DFT results

* Ni monomer on Nb(100): r2SCAN+rVV10 shortest interatomic distance to Nb at the equilibrium adsorption site (lowest in energy) 2.56 Å, zad − z_top(clean) at the lowest-energy site 1.37 Å, Bader charge q in the most favorable site -0.88 e, abs(ms) of the adatom from Hirshfeld partitioning, lowest-energy adsorption site 0.00 Bohr magnetons